Compound & Space group & Theory & Cell parameter a [Å] & c [Å] & Mass per unit volume [g cm⁻³] & Average distance from each atom to its closest neighbor [Å] \\
\hline
CdZn$_{2}$O$_{3}$ & I-4m2, #119 & DFT (PBEsol) & 3.317 & 14.37 & 6.117 & 2.015 \\